DFT results

formula & system & functional & remark & result \\
\hline
an antiparallel bilayer of HfSe2 midway between AbC AcB and AbC BaC stacking & under a vertical pressure of 2 GPa, sites lettered from the bottom, anions in capitals & optB86b-vdW & not checked against measurements; sensitive to the choice of valence shells & energy (enthalpy) relative to AbC AcB stacking 25.10 meV per unit cell; interlayer spacing between the facing atomic planes 2.965 Å \\
antiparallel bilayer of ZrSe2 with its upper layer shifted 1/6 of the cell's long diagonal from AbC CbA stacking & under a vertical pressure of 4 GPa, sites lettered from the bottom, anions in capitals, AbC AcB is at 1/3 & r2SCAN+rVV10 & not checked against measurements & energy (enthalpy) relative to AbC AcB stacking 121.74 meV per unit cell; interlayer spacing between the facing atomic planes 3.030 Å; electrostatic potential step (vacuum above minus below) 26.0 mV \\
PtS2/PtS2 bilayer in AbC CbA registry with the top layer rotated in plane by 180° & out-of-plane pressure of 8 GPa, stacking labeled bottom to top, anions in uppercase & rev-vdW-DF2 & not checked against measurements; sensitive to the choice of valence shells & energy (enthalpy) relative to AbC AcB stacking 537.49 meV per unit cell; interlayer spacing between the facing atomic planes 3.049 Å \\
antiparallel bilayer SnSe2 halfway between the AbC AcB and AbC BaC stackings & out-of-plane pressure of 4 GPa, stacking labeled bottom to top, anions in uppercase & r2SCAN+rVV10 & not checked against measurements & energy (enthalpy) relative to AbC AcB stacking 61.06 meV per unit cell; interlayer spacing between the facing atomic planes 2.750 Å \\
antiparallel bilayer SnS2 halfway between the AbC AcB and AbC BaC stackings & out-of-plane pressure of 8 GPa, stacking labeled bottom to top, anions in uppercase & HSE06-D3(BJ) on r2SCAN+rVV10 geometries & not checked against measurements; sensitive to the layer spacing, which this method didn't relax & energy (enthalpy) relative to AbC AcB stacking 96.41 meV per unit cell \\
HfS2/HfS2 bilayer in AbC CbA registry with the top layer rotated in plane by 180° & out-of-plane pressure of 2 GPa, stacking labeled bottom to top, anions in uppercase & HSE06-D3(BJ) on r2SCAN+rVV10 geometries & not checked against measurements; sensitive to the layer spacing, which this method didn't relax & energy (enthalpy) relative to AbC AcB stacking 159.27 meV per unit cell \\
an antiparallel bilayer of PtSe2 midway between AbC AcB and AbC BaC stacking & under a vertical pressure of 1 GPa, sites lettered from the bottom, anions in capitals & HSE06-D3(BJ) on r2SCAN+rVV10 geometries & not checked against measurements; sensitive to the layer spacing, which this method didn't relax & energy (enthalpy) relative to AbC AcB stacking 55.51 meV per unit cell \\